Sr2TeI2 (space group R-3m) | optB88-vdW | lowest Γ-point phonon frequency excluding acoustic modes (imaginary reported as negative) 44.88 1/cm
AlGaNP (space group #9) | r2SCAN (remark: doubtful) | directional harmonic mean hole mass ⟨1/mh*⟩⁻¹ 0.445 mₑ